At the HSE06@PBE level, cubic perovskite CsCaF3 [Pm-3m] (+3% biaxial strain in the (001) plane, other dimensions held) shows a theoretical band gap of 8.64 eV.
According to LDA, Co2NiSi6 [P-3m1, no. 164] (under biaxial strain of +1.2% in the (11-20) plane) has a theoretical band gap of 0.00 eV.
At the vdW-DF-cx level, LaYC2I2 [Cm, no. 8] (under biaxial strain of +1.2% in the (001) plane) shows a theoretical band gap of 0.00 eV.
At the PBE level, Si2COS [Cc, no. 9] (ε_[010] = -2.4%, uniaxial) shows a theoretical band gap of 2.67 eV.
According to HSE06+D3(BJ)-ATM, Ba2CaTi3O9 [Cmmm, no. 65] has a theoretical band gap of 3.29 eV.
At the rev-vdW-DF2 level, PdAu3Ag [P3m1, no. 156] (in the unit cell of PdAu3In) shows a theoretical band gap of 0.00 eV.
According to HSE06, rock-salt yttrium nitride has a theoretical band gap of 1.12 eV. As measured, it has a band gap of 1.5 eV.
According to PBEsol, SrZrRu6Si4 [P6/mmm, no. 191] (2 GPa) has a theoretical band gap of 0.00 eV.
According to PBE, GeSi2O6 [C2] (+4.5% shear strain between [100] and [010]) has a theoretical band gap of 4.54 eV.
At the rev-vdW-DF2 level, SnHgSe2 [P-6m2, no. 187] shows a theoretical band gap of 0.00 eV.
According to PBE, Ge6Sn2Se7Te [Pm, no. 6] (+3% (001) biaxial strain, out-of-plane dimension fixed) has a theoretical band gap of 0.69 eV.
At the HSE06@PBE level, Zn2Ge2AsP3 [C2, no. 5] (4.5 GPa) shows a theoretical band gap of 1.74 eV.